tungsten titanium silicide WTiSi2 (No. 25), Vac_W^0 defect, supercell of 32 atoms by r2SCAN → N(E) within ~0.4 eV of EF 0.468 states/eV per atom